First-principles data

Calculations on SrN2 [C2/c] with HSEsol (remark: without LO-TO splitting) yield a highest zone-center phonon of 1684 cm⁻¹.

With rVV10, we obtain for SnGe2Sb2Te6 [R3m] (P = 6 GPa) (remark: without LO-TO splitting) a highest zone-center phonon of 186 cm⁻¹.